- bare TiN(100), reaction Ru(EtCp)(dmpd) → Ru(EtCp)* + dmpd* (Ru(EtCp)(dmpd) = (2,4-dimethylpentadienyl)(ethylcyclopentadienyl)ruthenium) at a full inhibitor layer of bis(dimethylamino)dimethylsilane (bound by SiMe2(NMe2)2 → SiC4H12N* + C2H6N*; 1.1 per nm²), less one molecule per cell,, 1.78 nm² cell: rev-vdW-DF2//r2SCAN+rVV10 (remark: not checked against measurements; from a constrained structure, not a true saddle; its electronic state is in doubt) activation barrier (from the adsorbed state) 2.51 eV